First-principles data

Ag4Sc4SeTe7 (#160) | GW (G₀W₀@r2SCAN) | calculated band gap 1.33 eV
AsIn5N4 (#160) | DFT-r2SCAN | density 6.596 g/cm³ | mean distance to the nearest neighbour 2.208 Å | lattice constant a 3.653 Å | lattice constant c 46.07 Å | mean distance from the As site to its 4 nearest neighbours 2.560 Å
Cl4Sb4Se3Te (#156) | rVV10 | volume 29.5 Å³ per atom
AsSbSc2 (#166), (10-10)-plane biaxial strain: +0.75% | DFT-r2SCAN | density of states within about 0.2 eV of the Fermi level 0.153 states/eV per atom | mean Fermi velocity 6.555 10⁵ m/s | energy relative to the unstrained cell 1.083 meV/atom | mean in-plane stress, positive in tension 1.085 GPa
In2Si2O7 (C2/m), +2% uniaxial strain along [001], other dimensions held | HSE06@PBE | calculated band gap 4.53 eV
CoCuPt2 (#123) | PET-OMat-S (machine-learned potential) | bulk modulus 186 GPa
C4H8N2O4 (C2/m), +2.4% shear strain between [100] and [010] | HSE06+D3 | mean distance to the nearest neighbour 1.125 Å | shortest distance from O to its first shell of neighbours 1.253 Å | longest distance from O to its first shell of neighbours 1.254 Å
CNNaO (#160), (0001)-plane biaxial strain: +2.4% | TASK | mean electron effective mass 0.67 electron masses
Ag2AuS2 (#139) | r2SCAN+rVV10 | density of states within about 0.2 eV of the Fermi level 0.200 states/eV per atom
gupeiite (Fe3Si), under uniaxial strain of -4.5% in the [111] direction | DFT-r2SCAN (remark: doubtful) | energy relative to the unstrained cell 25.74 meV/atom | uniaxial stress, positive in tension -18.62 GPa
NbPt7 (Fm-3m) | MACE-MPA-0 (machine-learned potential) | shear modulus (Hill average) 75.35 GPa | Young's modulus (Hill average) 205.6 GPa | elastic constant C11 322.5 GPa | elastic constant C12 217.6 GPa | elastic constant C44 96.00 GPa | Poisson's ratio (Hill average) 0.364
Hf3Ni (#139) | DFT-PBEsol | density 13.51 g/cm³ | mean distance to the nearest neighbour 2.887 Å | lattice constant a 4.081 Å | lattice constant c 17.54 Å | mean distance from the Hf site to its 12 nearest neighbours 2.959 Å
CuMnZr4 (#123) | PET-OMat-S (machine-learned potential) | shear modulus (Hill average) 26.49 GPa | Young's modulus (Hill average) 73.35 GPa | elastic constant C11 175.4 GPa | elastic constant C12 69.01 GPa | elastic constant C13 80.06 GPa | elastic constant C33 143.6 GPa
Au2Cd2La (#139) | DFT-PBEsol (remark: without LO-TO splitting) | highest zone-center phonon frequency 145 cm⁻¹
O6SeSrZr (#149) | DFT-PBEsol | hole mass (harmonic mean over directions) 4.827 m_e
CuFeGa8Rh6 (#139) | MACE-MPA-0 (machine-learned potential) (remark: without LO-TO splitting) | highest zone-center phonon frequency 219 cm⁻¹